Computed values

With DFT-PBEsol, we obtain for orthorhombic Cs2SnI3Cl3 (space group Fmm2) (remark: doubtful: it includes the strain energy of another functional's geometry) a mixing enthalpy with respect to Fm-3m Cs2SnI6 and Fm-3m Cs2SnCl6 of 21.34 meV per atom.
Calculations on tetragonal Cs2SnI4Cl2 (space group I4/mmm) with B3LYP (remark: doubtful: it includes the strain energy of another functional's geometry) yield a mixing enthalpy with respect to Fm-3m Cs2SnI6 and Fm-3m Cs2SnCl6 of 14.48 meV per atom.